DFT results

B4 zinc oxide, Zr on the Zn site
functional: r2SCAN with HSE06 band edges
remark: a further charge may be stable
highest stable charge: 2 e
lowest stable charge: 0.00 e

monoclinic arsenic triselenide (space group C2/m), Br on the Se site, 4i Wyckoff site, 3 As neighbours, mean distance 2.62 Å
functional: DD-RSH-CAM
remark: this method missed its lab check
highest stable charge: 1 e
lowest stable charge: -1 e

β-silicon nitride, B on the Si site
functional: r2SCAN with HSE06 band edges
remark: this method missed its lab check
highest stable charge: 0.00 e
lowest stable charge: -1 e

tetragonal GeSi3 (space group P-4m2), W on the Si site, chemically ordered alloy, 1c position with a first shell of 4 Si at a mean radius of 2.36 Å
functional: HSE06
remark: a charge may not be stable; this method missed its lab check
highest stable charge: 0.00 e
lowest stable charge: -1 e

3C-SiC (space group F-43m), interstitial Ti
functional: HSE06
remark: a lower state may be missing; this method missed its lab check
highest stable charge: 4 e
lowest stable charge: 0.00 e

FeSi-type ruthenium monosilicide, Ni in an interstitial position
functional: HSE06
remark: a lower state may be missing; a further charge may be stable; this method missed its lab check
highest stable charge: 0.00 e

HfZrO4 (space group P-1), P on Hf's site, an ordered alloy
functional: DD-RSH-CAM
remark: this method missed its lab check
highest stable charge: 1 e
lowest stable charge: -1 e

diamond-cubic germanium (space group Fd-3m), substitutional Rh atom
functional: DD-RSH-CAM
remark: a charge may not be stable; a further charge may be stable; this method missed its lab check
highest stable charge: 1 e